crystal  space group  system  functional  remark  result
TaNbVN3  Amm2  -  vdW-DF3-opt1  -  density of electronic states g(E) within roughly 0.2 eV on either side of the Fermi level 0.143 states/eV per atom
RbK3N4F2  Cm  at 5 GPa  r2SCAN+SOC  -  density of electronic states g(E) within roughly 0.2 eV on either side of the Fermi level 0.403 states/eV per atom
Au4Al3  I4/mmm  +5.4% shear strain between [110] and [001]  PBEsol  -  density of electronic states g(E) within roughly 0.2 eV on either side of the Fermi level 0.155 states/eV per atom; strain energy Es 7.507 meV per atom; shearing stress (τ) 2.935 GPa
Y3AlN  Pm-3m  -1.6% biaxial strain in the (111) plane  HSE06  -  density of electronic states g(E) within roughly 0.2 eV on either side of the Fermi level 0.340 states/eV per atom; strain energy Es 7.597 meV per atom; average in-plane normal stress (+ tensile, − compressive) -3.624 GPa
TaW5  P-3m1  -  SG4  -  density of electronic states g(E) within roughly 0.2 eV on either side of the Fermi level 0.347 states/eV per atom
VSe4  P4/mcc  on the lattice of NbSe4  r2SCAN  -  density of electronic states g(E) within roughly 0.2 eV on either side of the Fermi level 0.342 states/eV per atom
Cu3Ga2Al  P4/mmm  -  HSE06  -  density of electronic states g(E) within roughly 0.2 eV on either side of the Fermi level 0.209 states/eV per atom; elastic stiffness c11 114.4 GPa; elastic stiffness c12 109.3 GPa; elastic stiffness c13 71.69 GPa; elastic stiffness c33 206.4 GPa; elastic stiffness c44 62.90 GPa
ZrV2Ga4  I4/mmm  -  LDA  -  density of electronic states g(E) within roughly 0.2 eV on either side of the Fermi level 0.335 states/eV per atom
Ta3Ti3N4  P4mm  on the lattice of Ta3W3N4  r2SCAN  -  density of electronic states g(E) within roughly 0.2 eV on either side of the Fermi level 0.449 states/eV per atom
MnCd3O4  Pmmm  -  PBEsol  not the ground state  density of electronic states g(E) within roughly 0.2 eV on either side of the Fermi level 0.166 states/eV per atom; spin polarization around the Fermi energy 82.11 %; highest spin magnetic moment among all atomic sites 4.186 μ_B
CuGeBi  P3m1  -  AM05  -  density of electronic states g(E) within roughly 0.2 eV on either side of the Fermi level 0.361 states/eV per atom; average Fermi velocity 9.535 10⁵ m/s
Zr4N  Cmmm  -  PBEsol  -  density of electronic states g(E) within roughly 0.2 eV on either side of the Fermi level 0.724 states/eV per atom
Ag3BiS4  C2/m  -  LDA  -  density of electronic states g(E) within roughly 0.2 eV on either side of the Fermi level 0.378 states/eV per atom
Ca2CdSnN  P4/mmm  -  r2SCAN+D3(BJ)  -  density of electronic states g(E) within roughly 0.2 eV on either side of the Fermi level 0.533 states/eV per atom
TiMo  Amm2  -  r2SCAN  -  density of electronic states g(E) within roughly 0.2 eV on either side of the Fermi level 1.017 states/eV per atom
Zr3NbGa2C2  P3m1  -  PBEsol  -  density of electronic states g(E) within roughly 0.2 eV on either side of the Fermi level 0.360 states/eV per atom; G_VRH 95.76 GPa; isotropic Young's modulus in the Voigt–Reuss–Hill (VRH) scheme 236.2 GPa; elastic stiffness c11 275.0 GPa; elastic stiffness c12 77.43 GPa; elastic stiffness c13 96.14 GPa
Ta2IrPtCu2Al2  P-4m2  on the lattice of Zr2IrPtCu2Al2  HISS  -  density of electronic states g(E) within roughly 0.2 eV on either side of the Fermi level 0.313 states/eV per atom
Ti5Ru  P4/mmm  -  HSE03  -  density of electronic states g(E) within roughly 0.2 eV on either side of the Fermi level 1.010 states/eV per atom
SrAu2ZnSn  I-4m2  -  vdW-DF2  doubtful: it relaxed to a cell whose proportions differ from the given one's by over 8%  density of electronic states g(E) within roughly 0.2 eV on either side of the Fermi level 0.574 states/eV per atom
HfCoNiSi3  R3m  +1% biaxial strain in the (0001) plane, other dimensions held  HSE06  -  density of electronic states g(E) within roughly 0.2 eV on either side of the Fermi level 0.261 states/eV per atom; strain energy Es 3.383 meV per atom; average in-plane normal stress (+ tensile, − compressive) 3.733 GPa
PdSb2  Pnnm  +1.2% uniaxial strain along [010]  HSE06  -  density of electronic states g(E) within roughly 0.2 eV on either side of the Fermi level 0.362 states/eV per atom; strain energy Es 1.832 meV per atom; uniaxial stress (tension positive) 1.867 GPa
Ru4Al3Sn  Pmmm  -  PBEsol  -  density of electronic states g(E) within roughly 0.2 eV on either side of the Fermi level 0.732 states/eV per atom; G_VRH 109.0 GPa; isotropic Young's modulus in the Voigt–Reuss–Hill (VRH) scheme 280.0 GPa; ν_VRH 0.284; speed of sound (longitudinal, polycrystalline) 6.347 km/s; transverse wave speed cT in a polycrystalline solid 3.486 km/s
ZrRu4Ga3  P4/mmm  -  LDA  -  density of electronic states g(E) within roughly 0.2 eV on either side of the Fermi level 0.756 states/eV per atom
CaPdSn  P4/nmm  -  r2SCAN  -  density of electronic states g(E) within roughly 0.2 eV on either side of the Fermi level 0.597 states/eV per atom